At the GAM level, the (010) surface of TiSn2 (Fddd) (9.7 Å film) shows a density of states within about 0.2 eV of the Fermi level of 0.909 states/eV per atom.

At the PBEsol+DMFT level, a neutral copper vacancy (V_Cu) in Pt₂NiCuAl₂ (R3m) (24-atom cell) shows a largest lasting moment of a d shell in the paramagnet of 0.300 μB and a largest instantaneous moment of a d shell of 1.034 μB.

At the DFT (PBEsol) level, CaC₆ (P6₃/mmc) shows a density of states within about 0.4 eV of the Fermi level of 0.215 states/eV per atom.

At the r²SCAN+D3(BJ) level, the Ca₂Zn₂SiGe(11-20) surface (P-6m2) (6.3 Å film) shows a work function of 4.11 eV.

At the r²SCAN+D3(BJ) level, AlIn2Se3 (P1) shows a theoretical band gap of 1.40 eV.

At the HSE12 level, an isolated sheet of ZrTi₃Se₈ shows a theoretical widest gap near the Fermi level of 0.629 eV and a theoretical gap between filled and empty levels of 0.629 eV.

According to DFT (PBEsol), the (11-20) surface of IrRhCoNi (R3m) (3.9 Å film) has a mean distance to the nearest neighbour of 2.379 Å, a distance between the film's outermost nuclei of 2.490 Å and a shortest distance between two atoms of 2.223 Å.

According to r²SCAN+rVV10, Ir substituting for Sr in cubic SrTiO3 (Pm-3m) (1 in 8) (remark: doubtful: the cell's symmetry or starting geometry may have kept it from a lower structure) has a net spin moment of the cell of 3 μB and a largest spin moment on one atom of 2.459 μB.